According to PBEsol on HSE06 geometries, Ni on In's site in bixbyite In2O3 (Ia-3) (charge 0, spin 1/2, on the In site with 6 O at a mean 2.18 Å, about Ci symmetry, nucleus: Ni with 6 O at 1.96 to 2.18 Å, part of the defect and with the most spin) (remark: not checked against measurements) has a ⁶¹Ni quadrupole coupling constant of -32.6 MHz.
At the HSE level, interstitial Ni in monoclinic HfO2 (P21/c) (charge +3, spin 1/2, about C1 symmetry, nucleus: Ni with 4 O at 1.83 Å and 2 Hf at 2.56 to 2.61 Å, part of the defect and with the most spin) (remark: not checked against measurements) shows a ⁶¹Ni quadrupole coupling constant of 44.9 MHz and an EFG asymmetry (Vxx − Vyy)/Vzz of 0.18.